{"formula": "Hf7Ge8", "sg": "#4", "xc": "PBEsol", "K_0 [GPa]": 119}
{"formula": "RaPd2Sn", "sg": "#59", "xc": "r²SCAN", "K_0 [GPa]": 52}